We ran optB88-vdW on rev-vdW-DF2 geometries on an ordered monolayer of the thiol C10H5F17S (R-SH → RS* + ½ H2, R = 1H,1H,2H,2H-perfluorodecyl) on bare Pd(111) surface (surface density 3.05 molecules per nm², 1 in each cell) (remark: not checked against measurements; r2SCAN+rVV10's magnetism here may be an artefact; noisy by about 0.05 eV) and found that its substrate work function before coating is 5.59 eV.

When the reaction H2* → 2 H* on Rh(111) precovered with 11.9 F per nm² (1.01 nm² cell) is calculated with r2SCAN+rVV10//rev-vdW-DF2 (remark: the same calculation in rev-vdW-DF2 missed its lab check on clean surfaces' barriers; the saddle has no imaginary mode on a rigid slab; the saddle is mainly another motion than the bond's breaking; the slab's lower magnetic state isn't used), the forward barrier E_a,fwd, referenced to the adsorbed reactant is 0.70 eV, the E_TS − E(separately adsorbed products) is 0.14 eV, the saddle-point energy with respect to the gaseous reactant is 0.26 eV and the difference in gas-referenced transition-state energy between the covered and clean surfaces (covered − clean) is 0.91 eV.

We ran harmonic transition-state theory on rev-vdW-DF2 on the reaction IrCp(CO)2* → IrCp(CO)* + CO* on Ir(211) precovered with 7.7 O per nm² (slab area 1.82 × 10⁻¹⁴ cm² per cell) (remark: this method missed its lab check on clean surfaces' barriers; may be too fast, as any rise to the separated fragments isn't counted) and found that its log10 of the unblocked reaction probability per gas-surface encounter at 300 °C (no blocking by the layer) is 0.0.

When the reaction GeH2* → Ge* + H2(g) (elimination from an adsorbed fragment; the group's H leaves with one of its own H atoms) bridging the two atoms of one dimer (Ge and Ge) on otherwise H-covered Ge(001)-2×1 (2.56 nm² cell) is calculated with r2SCAN+rVV10 (remark: the surface rearranged as it relaxed), the transition-state interatomic distance of the H–H bond made in the reaction is 1.02 Å, the R(Ge-H) in the transition-state geometry, shorter of the two bonds broken is 1.72 Å, the transition-state interatomic distance of the Ge–H bond broken in the reaction, larger of two values is 1.82 Å and the ν_i(TS), lower bound is 765 1/cm.

When Re_3 cluster on monolayer MoTe₂ is calculated with r2SCAN+rVV10 (remark: this method missed its lab check; reactions weren't searched for, so a lower one may exist), the energy of the configuration with broken surface bonds relative to the lowest-energy intact one is -7.48 eV.

When an O atom (bonded to 2 Ga and 1 Zn; 2.48 Å from the defect) at an O vacancy with one H 4.2 Å away (charge -1; as H on metal; the missing O was bonded to 1 In and 2 Ga; the metals nearest to the vacant site are Zn at 1.7 Å, In at 1.8 Å, In at 2.3 Å, In at 2.4 Å and Ga at 3.5 Å) in amorphous In-Ga-Zn oxide (In:Ga:Zn = 4:1:1) is calculated with r2SCAN meta-GGA (remark: not checked against measurements; a learned potential made the glass; metals trap two of the electrons, and in HSE06 such forms are almost never as stable as charge +1; without the cell's charged background, about 0.2 eV higher per unit of positive charge; with the core hole its sign may differ), the initial-state chemical shift of the O 1s binding energy from its mean in the defect-free film is 0.14 eV and the initial-state oxygen 1s core-electron binding energy minus that of the same atom without the defect is -0.14 eV.

We ran HSE06-D3(BJ) on r2SCAN+rVV10 geometries on a lone H₂S molecule on free-standing monolayer 1H-MoS₂ with a hole of one ring made by removing three Mo and three S columns (split apart and chemisorbed) (remark: one such state, which may not be the lowest) and found that its size of the largest atomic magnetic moment antiparallel to the main moment, integrated over its PAW sphere is 1.80 Bohr magnetons, its largest site-projected magnetic moment, absolute value within its PAW sphere is 1.80 Bohr magnetons and its computed gap between the highest occupied and lowest unoccupied states at Γ for a sheet supercell of 72 atoms is 0.82 eV.

When the band of the bend of CH bonded to two C and Hf (the 5th highest in wavenumber of 6 such; 2 modes per cell) at the reacting site before the step O-H* + (O)2Hf(C5H5)(NMe2)* → (O)3Hf(C5H5)* + HNMe2 (earlier: HfCp(NMe2)3 binds at O-H and loses NMe2 as HNMe2, then the grafted group loses NMe2 as HNMe2 to another O-H) on amorphous SiO₂ surface model (OH coverage = 4.1 nm⁻²) (computational cell 1.5 nm² in area) is calculated with DFT (PBEsol) (remark: such values missed their lab check in r2SCAN+rVV10; one small patch, and a learned potential made the glass), the harmonic freq. (intensity-weighted avg.) is 901 1/cm.

When a Na dopant on a Zr site (NaZr) in ordered Hf₀.₅Zr₀.₅O₂ [P2₁] (ordered alloy, chemical potentials referenced to the elemental phases) is calculated with HSE06 hybrid DFT (remark: a hybrid suits this metal reservoir poorly; not checked against measurements), the E_form at the VBM (q = +1) is 10.20 eV.

When Zn on Zr's site in amorphous Ru50Zr50 (mean over sites) is calculated with PBEsol on r2SCAN geometries (remark: not checked against measurements; a learned potential made the glass; only 1 site gave a value), the substitution energy relative to bulk Zn and bulk Zr is 1.18 eV.

When a Ga atom (neighbours O at 1.85, 1.85 and 1.92 Å; H at 1.54 Å; nearest metal Ga at 3.08 Å; 1.54 Å from the defect) at an O vacancy holding two H (charge 0; as two H on metals; the missing O was bonded to 2 Ga and 1 Zn; nearest metals Ga at 1.7 Å, Ga at 2.9 Å, Ga at 3.1 Å, Zn at 3.6 Å and Ga at 3.7 Å) in amorphous Ga-Zn oxide (Ga:Zn = 1:1) is calculated with LAK ΔSCF on r2SCAN geometries (remark: not checked against measurements; a learned potential made the glass; includes a lasting rearrangement of the glass), the Ga 2p core-level shift (CLS) from the mean Ga binding energy in the pristine film is -0.19 eV.

When the protolytic elimination of CH₃CHCH₂ from Mo(CH₂CHCH₂)₄ + CH₃OH to form Mo(CH₂CHCH₂)₃(CH₃O) in the gas phase is calculated with transition-state theory with Eckart tunneling on ωB97M-V//ωB97X-D3(BJ) (remark: this method missed its lab check on rates), the log10 of the high-pressure-limit rate constant (cm³ molecule⁻¹ s⁻¹) at 100 °C is -24.2, the log10 of the high-pressure-limit rate constant (cm³ molecule⁻¹ s⁻¹) at 200 °C is -22.1, the log10 of the high-pressure-limit rate constant (cm³ molecule⁻¹ s⁻¹) at 300 °C is -20.7 and the log10 of the high-pressure-limit rate constant (cm³ molecule⁻¹ s⁻¹) at 400 °C is -19.7.

When Al(N(CH3)3) adsorbed on Al-terminated Ni2Al3(10-11) is calculated with rev-vdW-DF2 (remark: this method missed its lab check), the E_f (vs. Al(s), CH₄(g), NH₃(g), H₂(g)) is 1.52 eV.

When the aqueous etch step in which water breaks the Si-O bond of the Ga-silicate cluster Si(OH)₃-OGa(OH)₂(H₂O) with the aid of H₃PO₄ (3 additional explicit H₂O, etchant at 1 mol L⁻¹, associative reaction path) is calculated with ωB97M-V/SMD//B3LYP-D4 (remark: this method missed its lab check; includes the metal's uptake of water; the metal may hold too few waters; forms with a further bridge, which can be much lower, were left out), the Gibbs free energy of the first transition state (Si-O bond formation and 2 H transfers) relative to the separated reactants at 25 °C is 44.5 kJ mol⁻¹, the G_rel of the intermediate (adduct, 25 °C, separated reactants as reference) is 19.3 kJ mol⁻¹ and the ΔG‡(TS2) with respect to the separated reactants for Si–O bond scission at 25 °C is 31.5 kJ mol⁻¹.

When W on Mg's site in MgAl2O4 spinel [Fd-3m] is calculated with HSE06 hybrid DFT, the distance between W and its nearest neighbor O in the +4 charge state is 1.77 Å, the Δr(W) from the lattice site, q = +4 is 0.00 Å, the distance between W and its nearest neighbor O in the +3 charge state is 1.83 Å, the Δr(W) from the lattice site, q = +3 is 0.01 Å, the distance between W and its nearest neighbor O in the +2 charge state is 1.90 Å and the Δr(W) from the lattice site, q = +2 is 0.01 Å.

We ran r2SCAN meta-GGA on the recoil ejection of SiF from the surface of Si(110), with one H on each top Si atom, then modified (H replaced by F: 9.6 per nm²) (kick along the outward normal to the group SiF as a whole, which has 3 Si-Si bonds to the surface and whose Si lies 1.34 Å below the highest atom, 1.25 nm² cell at 0 K) and found that its ⟨d(Si-Si)⟩ to the surface before the kick is 2.35 Å, its Si–F distance inside the group before the recoil kick is 1.61 Å and its total Bader charge of the group before recoil is -0.04 e.

We ran HSE06 at r2SCAN's lattice on the H–As complex (Hᵢ–As_Ge) in rutile GeO₂ [P4₂/mnm] (charge 0, C1 symmetry, local vibrational mode: the highest of 2, mainly a stretch of O-H) and found that its harmonic vibrational frequency is 3506 1/cm.

We ran PBEsol on HSE06 geometries on Al on Ga's site next to Zn on Ga's site in wurtzite GaN [P63mc] (charge 0, spin 1/2, about C1 symmetry, nucleus: Ga with 4 N at 1.93 to 1.96 Å, 1.95 Å from the atom with the most spin, the 3rd highest in isotropic coupling's size of 3 such) and found that its ⁶⁹Ga nuclear quadrupole coupling eQV_zz/h is 10.3 MHz and its spin density integrated over the atom's Voronoi cell is -0.001 electrons.

We ran DD-PBE0 on HSE06 geometries on Mg on B's site next to N on B's site in h-BN [P63/mmc] (at the measured lattice, charge 0, spin 1/2, about C1 symmetry, nucleus: N with 1 N at 1.39 Å and 2 B at 1.45 to 1.47 Å, 1.39 Å from the atom with the most spin) and found that its a_iso(¹⁴N) is 2.42 MHz, its dipolar hyperfine coupling T of ¹⁴N (A∥ = A_iso + 2T) is 4.08 MHz, its ¹⁴N NQCC is 5.04 MHz and its spin density integrated over the atom's Voronoi cell is 0.064 electrons.

When indiffusion of atomic fluorine at the silicon/titanium-terminated Ti₅Si₃(0001) surface (2.1 F atoms/nm², from the lowest-energy site within 2.15 Å below the surface to the lowest-energy site at a depth of 2.15–4.3 Å) is calculated with rev-vdW-DF2 (remark: not checked against measurements; not fully relaxed), the overall energy barrier without zero-point correction is 1.71 eV, the change in the energy barrier on including zero-point energy is 0 eV and the rate prefactor ν at 300 °C is 3.1e+12 s⁻¹.

We ran binary-encounter-Bethe (BEB) theory on G0W0 levels//ωB97X-D3(BJ) on gaseous In(SH) (name: (sulfanyl)indium) (remark: not checked against measurements) and found that its electron-impact TICS at 10 eV is 0.569 Å², its electron-impact TICS at 12 eV is 1.52 Å², its electron-impact TICS at 15 eV is 3.14 Å², its electron-impact TICS at 20 eV is 5.25 Å², its electron-impact TICS at 30 eV is 7.68 Å² and its electron-impact TICS at 50 eV is 9.29 Å².

When an In atom (bonded to 6 O; 2.61 Å from the defect) at interstitial H (charge -1; as a hydroxyl; nearest metals Zn at 2.5 Å, In at 2.6 Å, In at 2.7 Å, In at 2.7 Å and In at 2.7 Å) in a-InGaZnO₄ model prepared by cooling at 3 K/ps is calculated with r2SCAN meta-GGA (remark: not checked against measurements; a learned potential made the glass; metals trap two of the electrons, and in HSE06 such forms are almost never as stable as charge +1; includes a lasting rearrangement of the glass; without the cell's charged background, about 0.2 eV higher per unit of positive charge; with the core hole its sign may differ), the initial-state chemical shift of the In 1s binding energy from its mean in the defect-free film is 0.06 eV and the initial-state indium 1s core-electron binding energy minus that of the same atom without the defect is 0.02 eV.

We ran HSE06 on r2SCAN geometries on an O atom (bonded to 1 In, 1 Ga and 2 Zn; 2.79 Å from the defect) at interstitial H (charge -1; as H on metal; nearest metals Zn at 1.6 Å, Zn at 1.8 Å, Ga at 2.5 Å, Zn at 3.1 Å and In at 3.2 Å) in amorphous InGaZnO_x (In/Ga/Zn molar ratio 1/3/6) (remark: such values missed their lab check; a learned potential made the glass; usually not the lowest form at this charge) and found that its ¹⁷O quadrupole coupling constant (C_Q) is 1.60 MHz.

We ran r2SCAN+rVV10//rev-vdW-DF2 on CO-precovered (11.2 nm⁻²), Al-terminated RuAl(100) with adsorbed Al(CH₃)₂Cl (slab area 1.07 × 10⁻¹⁴ cm² per cell) (remark: the same calculation in rev-vdW-DF2 missed its lab check on clean surfaces; it binds differently on the clean surface) and found that its ΔΔE_ads vs. clean surface (positive = weaker binding) is 1.61 eV.